First-principles data

We ran transition-state theory on RPBE//r2SCAN+rVV10 on the reaction O-Ta(NMe2)4* + H2O + H2O → O-Ta(NMe2)3(OH)* + HNMe2 + H2O (co-reactant's ligand exchange; following O-H* + Ta(NMe2)5 → O-Ta(NMe2)4* + HNMe2; the grafted Ta is bonded to one O of the surface) on (101)-oriented alpha-cristobalite SiO2 with a silanol number of 4.9 OH/nm2 (all single silanols) (lateral cell size 1.63 nm²) (remark: r2SCAN+rVV10 missed its lab check on barriers; a barrierless path may exist) and found that its base-10 log of the elementary-step rate constant, in s⁻¹, from the adsorbed initial state at 100 °C is 0.9, its base-10 log of the elementary-step rate constant, in s⁻¹, from the adsorbed initial state at 200 °C is 3.0, its base-10 log of the elementary-step rate constant, in s⁻¹, from the adsorbed initial state at 300 °C is 4.4 and its base-10 log of the elementary-step rate constant, in s⁻¹, from the adsorbed initial state at 400 °C is 5.3.

We ran transition-state theory on r2SCAN+rVV10 on the reaction N-H* + BEt3 → N-BEt2* + C2H6 (first ligand exchange) on β-Si3N4(0001) slab with 6.0 NH2 and 6.0 NH surface sites per nm² (lateral cell size 1.50 nm²) (remark: this method missed its lab check on barriers) and found that its base-10 log of the elementary-step rate constant, in s⁻¹, from the adsorbed initial state at 100 °C is -6.2, its base-10 log of the elementary-step rate constant, in s⁻¹, from the adsorbed initial state at 200 °C is -2.1, its base-10 log of the elementary-step rate constant, in s⁻¹, from the adsorbed initial state at 300 °C is 0.6 and its base-10 log of the elementary-step rate constant, in s⁻¹, from the adsorbed initial state at 400 °C is 2.5.